| crystal | symmetry | system | theory | E_surf [J/m²] |
|---|---|---|---|---|
| CuZn3InS5 (copper zinc indium sulfide) | P1 | (011) surface plane | r2SCAN+rVV10 | 0.63 |